Computed values

## tetragonal AlPt3 (P4/mbm)
rev-vdW-DF2 results
shortest aluminum-platinum distance: 2.551 Å
minimum Pt-Pt distance: 2.754 Å